Calculations on a surface Ir atom (bonded to H, O and 9 Ir; 1.2 Å below the adsorbate-free surface's top heavy atom) beside reacted B2H6 (split into B2H4 (on Ir and O) and 2 × H (on Ir)) on Ir(111), with a quarter layer of O in fcc hollows (2×2) (coverage 0.98 per nm²) with r2SCAN+rVV10 (remark: other products may be lower) yield an iridium–hydrogen bond length of 1.80 Å, an iridium–oxygen bond length of 2.06 Å, a shortest Ir-Ir bond distance of 2.65 Å and a largest bond length d(Ir–Ir) of 2.81 Å.
Calculations on Sb incorporated on the Al sublattice in aluminum nitride (charge -2, no free-carrier scattering, 1e20 defects/cm³, averaged over directions) with HSE06 (partly with r2SCAN force constants) + T-matrix and Boltzmann transport (remark: the same calculation in r2SCAN missed its lab check on dopants that give free carriers; the defect's scattering is probably a little low; from a small supercell, whose images affect the defect strongly) yield a suppression of the phonon thermal conductivity at 300 K of 76 % and a defect-induced thermal resistivity at 300 K of 9.4 m K/kW.
With r2SCAN+SOC + Boltzmann transport with a constant relaxation time, we obtain for V3Ta2Si (space group P6_3/mmc) (r2SCAN structure) (remark: the same calculation in r2SCAN missed its lab check on Hall coefficients for a constant mean free path) a low-field Hall coefficient R0 for H ∥ a at T = 295 K of 3.92 ×10⁻¹⁰ m³/C, a low-field ordinary RH (295 K, H ∥ c) of -1.19 ×10⁻¹⁰ m³/C and a direction-averaged ordinary low-field Hall coefficient RH at 295 K (negative for electrons) of 2.21 ×10⁻¹⁰ m³/C.
With r²SCAN, we obtain for an O atom (bonded to 1 In, 1 Ga and 2 Zn; 3.34 Å from the defect) at an O vacancy (charge +2; the missing O was bonded to 2 In and 1 Zn; nearest metals In at 2.2 Å, In at 2.5 Å, Zn at 2.7 Å, Ga at 3.4 Å and Ga at 3.5 Å) in amorphous 1:3:2 indium-gallium-zinc oxide (remark: not checked against measurements; a learned potential made the glass; includes a lasting rearrangement of the glass; without the cell's charged background, about 0.2 eV higher per unit of positive charge; with the core hole its sign may differ) an initial-state O 1s core-level binding energy shift relative to the O average in the defect-free film of 0.18 eV and an O 1s binding energy shift without final-state effects, relative to the same atom in the absence of the defect of 0.04 eV.
Calculations on an interstitial Li atom in gallium arsenide (charge +1) with r2SCAN + T-matrix (remark: not checked against measurements; the defect's scattering is probably a little low; a weak resonance can come from the cell's size) yield a frequency of resonant phonon scattering of 3.5 THz.
Calculations on Mo((CH3)3CN)2(N(CH3)2)2 adsorbed on Mo(110) precovered with 3.4 N(CH3)2 per nm² (1.75 nm² cell) with RPBE//rev-vdW-DF2 (remark: the same calculation in rev-vdW-DF2 missed its lab check on clean surfaces; it binds differently on the clean surface) yield a coverage-induced change in adsorption energy from the clean surface (positive if weaker) of 1.73 eV.
With r2SCAN + T-matrix and Boltzmann transport, we obtain for Fe incorporated on the Ga sublattice in beta-gallium(III) oxide (space group C2/m) (octahedral Ga site, neutral, 5 unpaired electrons, 1e20 defects/cm³, averaged over directions) (remark: this method missed its lab check; leaves out scattering by the defect's spin or reorientation; the change in the bonds probably reaches beyond the atoms calculated) a κL (300 K, defect mass perturbation only) of 18.7 W m⁻¹ K⁻¹ and a κL (300 K, defect IFC perturbation only) of 18.6 W m⁻¹ K⁻¹.
With r2SCAN with a full core hole, we obtain for an O atom (neighbours In at 2.08 Å (which has 6 O), In at 2.13 Å (6 O), In at 2.27 Å (5 O), In at 2.29 Å (6 O)) in amorphous In2O3 (defect-free, quenched sample 4, 1 eV broadening, energy scale calibrated to ZnO's measured peak) (remark: such values missed their lab check; a learned potential made the glass) a leading-edge position of the O K-edge XAS at σ_abs = 0.25 Mb of 531.83 eV, an O K-edge absorption centroid position in the 528–548 eV window of 537.96 eV, an O K-edge XANES peak energy (peak 1 of 2) of 533.6 eV and an O K-edge absorption peak energy (2nd of 2 peaks) of 538.2 eV.